Calculated properties

MACE-MPA-0+D3(BJ) (machine-learned potential) gives monoclinic Al2ScAg3O6 (C2/m) a formation energy per atom of -2.22 eV/atom. r2SCAN meta-GGA gives hexagonal AgCuPd3Sr (P63/mmc) a formation energy per atom of -0.35 eV/atom. TM gives PtPd2In (P4/mmm) (remark: doubtful: it includes the strain energy of another functional's geometry) a formation energy per atom of -0.45 eV/atom. SevenNet-l3i5 (machine-learned potential) predicts that tetragonal Pt2YGe2 (P4/nmm) (remark: doubtful: it relaxed to a cell whose proportions differ from the given one's by over 8%) has a formation energy per atom of -0.89 eV/atom. r2SCAN+rVV10 predicts that monoclinic Co3Ir6Sc2Zr (C2/m) has a formation energy per atom of -0.49 eV/atom. rev-vdW-DF2 predicts that a nanosheet of orthorhombic PbAgI3 (Cmc21) (1-layer) has a formation energy per atom of -0.66 eV/atom. r2SCAN meta-GGA predicts that tetragonal PdCo6 (I4/mmm) has a formation energy per atom of 0.01 eV/atom. WC predicts that orthorhombic V3K2RbCl18 (Imm2) (remark: doubtful: it includes the strain energy of another functional's geometry) has a formation energy per atom of -1.45 eV/atom. r2SCAN meta-GGA gives monoclinic Zn2Ge2AsSb3 (C2) a formation energy per atom of -0.08 eV/atom. r2SCAN+D3(BJ)+SOC predicts that tetragonal Ta2Se (P4/nmm) (remark: doubtful: it includes the strain energy of another functional's geometry) has a formation energy per atom of -0.54 eV/atom. HSE06 hybrid DFT predicts that orthorhombic Li3Au4 (Immm) has a formation energy per atom of -0.45 eV/atom. MACE-MPA-0 (machine-learned potential) gives Hf3Cu2Al7 (R-3m) a formation energy per atom of -0.34 eV/atom. DFT-LDA gives Zn3SnSe4 (I-42m) a formation energy per atom of -0.45 eV/atom. rMS-RPBEl gives orthorhombic Fe8Zr2SiGe3 (Amm2) (remark: doubtful: it includes the strain energy of another functional's geometry) a formation energy per atom of -0.33 eV/atom. BEEF-vdW predicts that monoclinic Sb4TeSe5 (Cm) has a formation energy per atom of -0.24 eV/atom. HSE06 hybrid DFT predicts that ScTa4Fe5 (P4/mmm) (remark: doubtful: it includes the strain energy of another functional's geometry) has a formation energy per atom of 0.16 eV/atom. MACE-MPA-0 (machine-learned potential) gives CaZrN2 (Imma) a formation energy per atom of -1.43 eV/atom. r2SCAN+rVV10 predicts that cubic NbCs2I6 (Fm-3m) (remark: doubtful: it includes the strain energy of another functional's geometry) has a formation energy per atom of -1.40 eV/atom. HSE06 hybrid DFT gives monoclinic CdGeO3 (C2/c) a formation energy per atom of -1.51 eV/atom. DFT (PBEsol) predicts that SrCa3Sn2O8 (Amm2) has a formation energy per atom of -2.46 eV/atom. DFT (PBEsol) predicts that tetragonal Al5Ni4Ru (P4/mmm) has a formation energy per atom of -0.67 eV/atom. DFT (PBEsol) gives NbNi2Si2 (I4/mmm) a formation energy per atom of -0.66 eV/atom. PET-OMat-S (machine-learned potential) predicts that Ti2MoAl8Ni (P3m1) has a formation energy per atom of -0.29 eV/atom. r2SCAN meta-GGA gives tetragonal Al4PdY5 (P4/mmm) a formation energy per atom of -0.55 eV/atom. r2SCAN+SOC gives tetragonal Au4PtPdCa (I-4m2) a formation energy per atom of -0.43 eV/atom. HSE06 hybrid DFT gives CdZn3Se2Te2 (P3m1) a formation energy per atom of -0.67 eV/atom. DFT-LDA predicts that tetragonal Cs2GeF2Cl4 (I4/mmm) (remark: doubtful: it includes the strain energy of another functional's geometry) has a formation energy per atom of -2.05 eV/atom. rev-vdW-DF2 predicts that MgPb4Se5 (C2/m) (remark: doubtful: it includes the strain energy of another functional's geometry) has a formation energy per atom of -0.70 eV/atom. DFT (PBEsol) gives CrMo3C2 (Fmm2) a formation energy per atom of 0.14 eV/atom. r2SCAN+SOC predicts that Hf4Ir3Cu (I4/mmm) has a formation energy per atom of -0.81 eV/atom. r2SCAN meta-GGA gives Rh3Sn (Pm-3m) a formation energy per atom of -0.25 eV/atom. DFT (PBEsol) gives Rb2Cu2Mn2TeS3 (C2) (remark: not the ground state) a formation energy per atom of -0.62 eV/atom.